Calculated properties

CaMg3Se4 [Pm-3m] by LDA (remark: doubtful: it includes the strain energy of another functional's geometry) → energy of mixing from MgSe and CaSe in the Fm-3m structure 45.65 meV/atom
CaMgSe2 [P4/mmm] by WC → energy of mixing from MgSe and CaSe in the Fm-3m structure 53.50 meV/atom